Within r2SCAN+rVV10//rev-vdW-DF2, Ir(100) slab with a CH3C adsorbate layer (1.19 nm² cell) is found to have a mean formation energy per adsorbate at 10.1 per nm², against CH4(g) and H2(g) of 1.35 eV. Within DFT-r2SCAN, a Ga atom (bonded to 4 O; 2.86 Å from the defect) at an O vacancy holding one H (charge -1; as H on metal; the missing O was bonded to 2 In and 2 Ga; nearest metals In at 1.6 Å, In at 2.1 Å, Ga at 2.2 Å, Ga at 2.3 Å and Zn at 3.4 Å) in a-In–Ga–Zn–O with cation ratio In:Ga:Zn = 2:3:1 (remark: not checked against measurements; a learned potential made the glass; metals trap two of the electrons, and in HSE06 such forms are almost never as stable as charge +1; without the cell's charged background, about 0.2 eV higher per unit of positive charge; with the core hole its sign may differ) is found to have a Ga 1s binding energy shift in the initial-state approximation, relative to the Ga mean in the pristine film of -0.07 eV and a Ga 1s BE shift (initial state only, same atom, defective minus pristine) of -0.01 eV. The recoil ejection of HfBr from the surface of hydroxylated monoclinic HfO2(001), with 7.6 bridging OH per nm², then modified (OH replaced by Br: 0.9 per nm²) (kick along the outward normal to the group HfBr as a whole, which has 6 Hf-O bonds to the surface and whose Hf lies 2.44 Å below the highest atom, 1.06 nm² cell at 0 K) was studied in RPBE on r2SCAN geometries (remark: not checked against measurements), where its energy required to fully detach neutral HfBr without re-optimisation of either fragment equals 18.82 eV. Within DD-PBE0 on HSE06 geometries, S_O in β-Ga2O3 (charge +3, spin 1/2, on the O site with 3 Ga at a mean 1.91 Å, about C1 symmetry, nucleus: Ga with 5 O at 1.89 to 2.03 Å and 1 S at 2.51 Å, 2.51 Å from the atom with the most spin) (remark: this charge is never the stable one; the isotropic part lacks core polarization) is found to have a gallium-69 contact hyperfine constant of -45.2 MHz and an axial hyperfine coupling constant b of ⁶⁹Ga (with A∥ = a + 2b) of 4.45 MHz. Within ωB97X-D3(BJ), gas-phase ligand exchange between NbBr5 and BCl3 to form NbBr4Cl and BBrCl2 is found to have a singlet TS entropy with respect to the isolated reactants (step 1 of 2, 298 K, 1 bar) of -172.3 J/(mol K) and a ΔZPE‡ relative to separated reactants (singlet path, step 1 of 2) of 0.8 kJ mol⁻¹. Brittle cleavage parallel to the (100) crystallographic plane of Ti2N (P4_2/mnm, #136) (anti-rutile-type structure, cut between atomic planes 0.46 Å apart, with Ti outermost on both sides) was studied in RPBE on rescaled r2SCAN geometries (remark: not checked against measurements), where its work of cleavage into two relaxed (1×1) surfaces equals 5.05 J/m^2, its rigid decohesion energy (sum over both surfaces, no relaxation) equals 5.74 J/m^2 and its maximum traction under rigid separation (estimated at the r2SCAN peak-traction opening) equals 32.4 GPa. interstitial O in amorphous In-Zn-O with an In/Zn atomic ratio of 1/3 was studied in DFT-r2SCAN (remark: a learned potential made the glass; not checked against measurements, and a related check on crystals missed), where its std. dev. of the charge-state transition level ε(0/-2) over sites equals 0.12 eV and its standard deviation of ε(0/-2) − E_VBM across sites equals 0.13 eV. Within r2SCAN molecular dynamics, one impact of a neutral 50 eV Xe atom on Si(100)-(2×1):Cl with one Cl per dimer Si atom (incident along the normal, aimed at a point 0.1 Å from the highest Si atom, on a line that passes 0.75 Å from Cl 1.9 Å above the top and 0.10 Å from Si at the top, slab at 0 K, depths below the host's highest atom, negative above it) (remark: one trajectory, not a mean) is found to have a distance from the projectile to the nearest atom at 55.3 fs of 2.80 Å, a distance from the projectile to the nearest atom at 182.7 fs of 2.73 Å, a distance from the projectile to the nearest atom at 365.7 fs of 2.93 Å, a distance from the projectile to the nearest atom at 560.7 fs of 2.96 Å and a distance from the projectile to the nearest atom at 812.7 fs of 4.27 Å.